First-principles data

compound, space group, case, method, remark, result, experiment
HfTaN2, P-6m2, -, SCAN, -, electronic DOS in a window of about ±0.4 eV centered on the Fermi energy 0.328 states/eV per atom, -
TiSe2, -, "Hf substituting for Ti in a sheet, 8.33% Hf", PBE, doubtful, electronic DOS in a window of about ±0.4 eV centered on the Fermi energy 0.256 states/eV per atom, -
Heusler MnCo2Si, Fm-3m, -, r²SCAN, -, electronic DOS in a window of about ±0.4 eV centered on the Fermi energy 0.269 states/eV per atom; spin polarization near E_F 95.76 %; largest on-site spin moment 3.023 μ_B, "ordered moment = 3.6 μB (L21, for Mn)"
FeB-type TiSi, Pnma, "neutral Ti-on-Si antisite, 32-atom cell", r²SCAN, -, electronic DOS in a window of about ±0.4 eV centered on the Fermi energy 0.502 states/eV per atom, -
trigonal Sn2Ta2S6TeSe, P3m1, -, r²SCAN, -, electronic DOS in a window of about ±0.4 eV centered on the Fermi energy 0.352 states/eV per atom, -
hcp Ca, P63/mmc, -, LDA, doubtful, electronic DOS in a window of about ±0.4 eV centered on the Fermi energy 1.245 states/eV per atom, -
trigonal ordered Zr0.5Ti0.5N, P3m1, -, r²SCAN, -, electronic DOS in a window of about ±0.4 eV centered on the Fermi energy 0.293 states/eV per atom, -
Ta3CN2, Pmm2, "neutral Ta vacancy (site 1 of 4), 24-atom cell", r²SCAN, -, electronic DOS in a window of about ±0.4 eV centered on the Fermi energy 0.308 states/eV per atom, -
orthorhombic Fe2Mn2NaKAs4, Cmm2, -, PBE, -, electronic DOS in a window of about ±0.4 eV centered on the Fermi energy 0.629 states/eV per atom; spin polarization near E_F -27.22 %; largest on-site spin moment 1.892 μ_B, -
trigonal Mg2Cd4S3Se3, P-3m1, "arsenic-for-sulfur substitution (As_S) (next to 6 Mg), 1 in every 9 substituted", PBE, doubtful, electronic DOS in a window of about ±0.4 eV centered on the Fermi energy 0.182 states/eV per atom, -
tetragonal CSi3, P-4m2, "neutral silicon-on-carbon antisite defect (Si_C), 32-atom host supercell", PBE, -, electronic DOS in a window of about ±0.4 eV centered on the Fermi energy 0.104 states/eV per atom, -
δ-MoN, P63mc, -, revTPSS, -, electronic DOS in a window of about ±0.4 eV centered on the Fermi energy 0.395 states/eV per atom, -
1T-ZrTe2, -, "chlorine-for-tellurium substitution (Cl_Te), 1 in every 18 substituted", PBE+D3(BJ), -, electronic DOS in a window of about ±0.4 eV centered on the Fermi energy 0.364 states/eV per atom, -
orthorhombic FeSc3Y3P2, Amm2, -, LDA, -, electronic DOS in a window of about ±0.4 eV centered on the Fermi energy 0.987 states/eV per atom, -
Zr5SiSb3, P63/mcm, -, LDA, -, electronic DOS in a window of about ±0.4 eV centered on the Fermi energy 0.454 states/eV per atom, -
hexagonal Ni2SbTe2, P63/mmc, -, MS2, -, electronic DOS in a window of about ±0.4 eV centered on the Fermi energy 0.471 states/eV per atom, -
LaPt5, P6/mmm, -, optB88-vdW, -, electronic DOS in a window of about ±0.4 eV centered on the Fermi energy 0.704 states/eV per atom, -
cubic ordered Hf0.5Ti0.5W2, F-43m, "niobium-for-tungsten substitution (Nb_W), 25% Nb substitution", LAK, -, electronic DOS in a window of about ±0.4 eV centered on the Fermi energy 0.589 states/eV per atom, -
alpha-MoSi2, I4/mmm, "neutral oxygen interstitial (O_i), 27-atom host supercell", PBEsol, -, electronic DOS in a window of about ±0.4 eV centered on the Fermi energy 0.176 states/eV per atom, -
orthorhombic ordered ZrSi0.5Ge0.5, Pmmm, -, r²SCAN, -, electronic DOS in a window of about ±0.4 eV centered on the Fermi energy 0.415 states/eV per atom, -
tetragonal CdSnSe2, P4/mmm, "indium-for-cadmium substitution (In_Cd), 1 in every 8 substituted", PBEsol, -, electronic DOS in a window of about ±0.4 eV centered on the Fermi energy 0.207 states/eV per atom, -
orthorhombic Nb2TaC3, Immm, "neutral tantalum-on-niobium antisite defect (Ta_Nb), 30-atom host supercell", PBE, -, electronic DOS in a window of about ±0.4 eV centered on the Fermi energy 0.351 states/eV per atom, -
cubic Pd6FeMn, Fm-3m, "neutral palladium-on-manganese antisite defect (Pd_Mn), 32-atom host supercell", rVV10, -, electronic DOS in a window of about ±0.4 eV centered on the Fermi energy 0.983 states/eV per atom; spin polarization near E_F -31.27 %; total spin magnetic moment of the cell 32.89 μ_B; largest on-site spin moment 3.889 μ_B, -
FeB-type HfSi, Pnma, "neutral silicon-site vacancy (V_Si), 32-atom host supercell", LAK, -, electronic DOS in a window of about ±0.4 eV centered on the Fermi energy 0.367 states/eV per atom, -
WMoN2, P3m1, "neutral Mo vacancy (site 1 of 2), 32-atom cell", AM05, -, electronic DOS in a window of about ±0.4 eV centered on the Fermi energy 0.352 states/eV per atom, -
trigonal W3TaS6Te2, P3m1, "iodine-for-tellurium substitution (I_Te) (9-fold site), 1 in every 6 substituted", PBE+D3(BJ), doubtful, electronic DOS in a window of about ±0.4 eV centered on the Fermi energy 0.186 states/eV per atom, -
TiMo3C2N2, P-3m1, "P substituting for C, 25% P", WC, -, electronic DOS in a window of about ±0.4 eV centered on the Fermi energy 0.372 states/eV per atom, -
monoclinic ordered Hf0.5Ti0.5C, C2/m, -, LAK, -, electronic DOS in a window of about ±0.4 eV centered on the Fermi energy 0.128 states/eV per atom, -
hexagonal PtBaSb, P-6m2, -, WC, doubtful, electronic DOS in a window of about ±0.4 eV centered on the Fermi energy 0.566 states/eV per atom, -
tetragonal FeTe, P4/nmm, "neutral Fe interstitial, 32-atom cell", r²SCAN, -, electronic DOS in a window of about ±0.4 eV centered on the Fermi energy 0.551 states/eV per atom; spin polarization near E_F -1.78 %; total spin magnetic moment of the cell 45.53 μ_B; largest on-site spin moment 2.870 μ_B, -
orthorhombic ordered PdSi0.5Ge0.5, Pmc21, "bismuth-for-germanium substitution (Bi_Ge), 25% Bi substitution", r²SCAN+rVV10, -, electronic DOS in a window of about ±0.4 eV centered on the Fermi energy 0.304 states/eV per atom, -
SnGe5, C2/m, "As substituting for Sn, 25% As", PBEsol, -, electronic DOS in a window of about ±0.4 eV centered on the Fermi energy 0.141 states/eV per atom, -